First-principles data

We ran ωB97M-V//r2SCAN+rVV10 on the reaction O-H* + Ru(tmm)(CO)3 → O-Ru(CO)3(tmm·H)* (Ru(tmm)(CO)3 = tricarbonyl(trimethylenemethane)ruthenium) at a full inhibitor layer of HCOOH (bound by HCOOH + OH* → CHO2* + H2O; 4.1 per nm²), less one molecule per cell, on amorphous SiO2 with 4.1 OH per nm² (1.45 nm² cell) (remark: not checked against measurements; one patch of a glass that a learned potential made; the slab has a lower form) and found that its transition-state level, with the zero of energy at the separated reactants is 0.68 eV, its activation barrier relative to the adsorbed state is 1.32 eV, its change in transition-state energy on inhibition, inhibited minus uninhibited, most favourable site on each surface is 0.55 eV and its final-state energy with products adsorbed, relative to reactants at infinite separation is -0.32 eV.